Calculated properties

AlNi2TiV (No. 136) was studied in PBE, where its magnetic moment equals 0.00 μB per atom.

Ga4Zn (No. 125) was studied in PBEsol, where its density equals 6.490 g/cm^3, its nearest-neighbor distance averaged over all atoms equals 2.619 Å, its lattice parameter a equals 5.517 Å, its c-axis lattice parameter equals 5.787 Å and its avg. NN distance at the Zn site (8 neighbors) equals 2.619 Å.

AlO3Sc (No. 140) was studied in PBEsol (remark: doubtful), where its orientationally averaged effective hole mass (harmonic average) equals 1.084 mₑ.

Bi2CaMg2 (No. 164) (ε_[1-100] = +0.5%, uniaxial) was studied in GW (G₀W₀@PBEsol), where its computed lowest direct band-gap energy E_dir equals 1.000 eV.

Within PBEsol, Ga3AlN4 (Pm) (+4.5% shear strain between [010] and [001]) is found to have an effective mass of electrons of 0.21 mₑ.

MnPS3 (No. 12) ((001) plane strained biaxially by +1.6%) was studied in rev-vdW-DF2, where its maximum first-shell P–neighbour separation r_max equals 2.203 Å and its strain along the (001) plane normal equals -0.639 %.

MoSTe (No. 160) (+2.4% biaxial (0001) strain at constant perpendicular cell length) was studied in PBE+D3(BJ), where its strain energy per atom equals 15.39 meV/atom and its average in-plane stress (tensile positive) equals 4.795 GPa.

Within MACE-MPA-0 (machine-learned potential), CaHfIrO6Sr (No. 82) (remark: without LO-TO splitting) is found to have a highest-frequency Γ mode without LO–TO splitting of 752 1/cm.